Computed values

| formula | system | method | remark | result |
|---|---|---|---|---|
| isolated system of one neutral carbon atom and one neutral rubidium atom | lowest-lying state found, measured from the free-atom dissociation limit | scalar-relativistic r2SCAN | not checked against measurements | E_int at R = 0.4 Å 934.0 eV; E_int at R = 0.45 Å 676.8 eV; E_int at R = 0.5 Å 503.1 eV; E_int at R = 0.6 Å 297.4 eV; E_int at R = 0.7 Å 185.6 eV; E_int at R = 0.8 Å 116.3 eV |
| isolated system of one neutral rubidium atom and one neutral lead atom | lowest-lying state found, measured from the free-atom dissociation limit | scalar-relativistic Hartree-Fock | not checked against measurements | E_int at R = 0.8 Å 711.4 eV; E_int at R = 0.9 Å 443.2 eV; E_int at R = 1 Å 283.8 eV |